Simulation summary

[WC] ZnSc2O (space group R3m) (remark: doubtful: it includes the strain energy of another functional's geometry): E_form = -1.6 eV/atom
[r2SCAN] Ti2Co2Cu (space group Immm): E_form = -0.1 eV/atom
[PBEsol] Zr6ScGa2P3 (space group C2/m): E_form = -0.8 eV/atom
[r2SCAN] CsMg4Sb3 (space group P4/mmm): E_form = -0.6 eV/atom